Simulation summary

Compound, Space group, Case, Functional, Remark, Result
orthorhombic Cu2TlCsCl4 (010), I222, 7.9-Å-thick slab, LDA, -, EA 2.7 eV
monoclinic ordered Ta0.5Nb0.5As1.25P0.75, Cm, "neutral As interstitial (As_i), relative to the pure elements, supercell of 36 atoms", rev-vdW-DF2, doubtful: it includes the strain energy of another functional's geometry, formation energy E_f 4.6 eV
hexagonal WSSe, P-6m2, "Mo at the W position (Mo_W) (next to 6 S), 1 of 8 replaced", r2SCAN+D3(BJ), -, a 3.232 Å; lattice constant c 12.73 Å; mean distance between the dopant and its 6 nearest neighbours 2.423 Å; relative variation of the volume per atom -0.050 %
monoclinic AlIn2As3, Pm, "Fe at the Al position (Fe_Al) (site 1 of 2), 1 of 4 replaced", LDA, doubtful: it includes the strain energy of another functional's geometry, ΔE_sub 2.6 eV
monoclinic SnPb3S3Se, Cm, "neutral vacancy on the Pb sublattice (V_Pb) (site 6 of 6), relative to the pure elements, supercell of 48 atoms", optB88-vdW, -, formation energy E_f 2.1 eV
tetragonal In3Sc2 (110), P4/m, 10.0-Å-thick slab, r²SCAN, -, surface energy σ 1.3 J m⁻²
orthorhombic Pb4BaTe5, Immm, -, HSE, -, calculated energy gap 1.7 eV
tetragonal GaPd4Y5 (110), P4/mmm, 4.9-Å-thick slab, GGA-PBEsol, -, WF 3.1 eV
hexagonal Sc5Si3, P6_3/mcm, "As at the Sc position (As_Sc) (8-fold site), 1 of 20 replaced", r²SCAN, -, a 7.931 Å; lattice constant c 5.723 Å; mean distance between the dopant and its 8 nearest neighbours 2.861 Å; relative variation of the volume per atom -0.803 %
orthorhombic IrNiCuS4, Imma, -, GGA-PBEsol, -, a 6.747 Å; unit cell dimension b 6.898 Å; lattice constant c 9.577 Å
Rb2NaHgF6, I4/m, "Ba substituting for Rb, 1 in 6", PET-OMat-S (machine-learned potential), -, ΔE_sub -5.2 eV
AgGaP2Se6, P-31c, "sheet, 1 layer", HSE12, -, E_vac − E_VBM 6.3 eV
orthorhombic Zr6N2O (001), Pnnm, 19.5-Å-thick slab, vdW-DF2, -, calculated energy gap 0.0 eV
hexagonal CdPd3, P6_3/mmc, -, optB86b-vdW, -, volume 16 A^3/atom
tetragonal SnZn4Au3Sr2, P-4m2, -, GGA-PBEsol, -, electronic DOS in a window of about ±0.4 eV centered on the Fermi energy 0.430 states/eV per atom
palmierite-type barium orthovanadate, -, "Zr at the Ba position (Zr_Ba) (6-fold site), doped with 8.33% zirconium", r2SCAN+D3(BJ)-ATM, -, net spin magnetisation per cell 2 μB
tetragonal Al2VTi (110), P4/mmm, 9.6-Å-thick slab, HSE, -, calculated energy gap 0.0 eV
tetragonal RhSrGe2Si, I4mm, "neutral vacancy on the Si sublattice (V_Si), relative to the pure elements, supercell of 45 atoms", GGA-PBEsol, doubtful, formation energy E_f 1.7 eV
YAgAl, P31m, -, r2SCAN+rVV10, -, electronic DOS in a window of about ±0.4 eV centered on the Fermi energy 0.539 states/eV per atom
Ni2Ge, P63/mmc, "Sb substituting for Ge, 1 in 12", PET-OMat-S (machine-learned potential), -, ΔE_sub 0.8 eV
W4Ni3, Cm, "(010) surface, 5.3 Å film", SOGGA, "doubtful: the cells may differ in a second way, such as a distortion that only some of them made, so their differences needn't come from the stated change", electronic DOS in a window of about ±0.2 eV centered on the Fermi energy 1.016 states/eV per atom
VMo2, Cmcm, "(010) surface, 13.0 Å film", GGA-PBEsol, -, WF 4.6 eV
tetragonal Cr2MoNbC2, P4mm, -, GGA-PBEsol, -, electronic DOS in a window of about ±0.4 eV centered on the Fermi energy 0.649 states/eV per atom
tetragonal Cu2Pd9Co, P4/mmm, "neutral Pd-on-Cu antisite (Pd_Cu), 48-atom supercell", GGA-PBEsol, not the ground state; doubtful, net spin magnetisation per cell 13.68 μB
tetragonal GaMgBa, P4/nmm, -, GGA-PBEsol, -, volume 29 A^3/atom
hexagonal SnGaTi4 (11-20), P-6m2, 4.6-Å-thick slab, TM, -, electronic DOS in a window of about ±0.2 eV centered on the Fermi energy 1.549 states/eV per atom
ScRh2Si2, I4/mmm, "(100) surface, 7.9 Å film", r²SCAN, -, electronic DOS in a window of about ±0.2 eV centered on the Fermi energy 0.488 states/eV per atom
Nb2MoAl9, C2/m, -, r²SCAN, -, electronic DOS in a window of about ±0.4 eV centered on the Fermi energy 0.184 states/eV per atom; spin polarisation in the vicinity of the Fermi level 17.67 %; largest local spin magnetic moment μ_spin 0.505 μB
rhombohedral ordered Mg0.5Hg0.5F, R-3m, -, r²SCAN, -, volume 17 A^3/atom
rhombohedral RhCuF6, R-3, "neutral H at an interstitial site (H_i), 32-atom supercell", WC, -, net spin magnetisation per cell 7 μB; largest local spin magnetic moment μ_spin 0.801 μB
cubic InCaF6 (001), Fm-3m, 8.6-Å-thick slab, PET-MAD-S 1.6 (machine-learned potential), -, surface energy σ 0.4 J m⁻²
Al2Te5, Cmc21, -, LDA, -, calculated energy gap 1.0 eV